DFT results

| Compound | Space group | Case | Theory | Remark | Highest optical phonon frequency at Γ [1/cm] |
|---|---|---|---|---|---|
| MgAl3 | Cmmm | (001)-plane biaxial strain: +3% | PBEsol | without LO-TO splitting | 305 |
| VMoN2 | R-3m | - | PBEsol | without LO-TO splitting | 610 |